MACE-MPA-0 (machine-learned potential) run on Br1 C1 I1 N1 P1 Pb2 in Pm, #6 finished: bulk modulus B0 = 16 GPa